Simulation summary

| compound | space group | functional | remark | net moment [μB per atom] |
|---|---|---|---|---|
| tetragonal Er₄WN₄ | I4/m | r²SCAN | 4f moments left out; the magnetic order is undecided | 0.00 |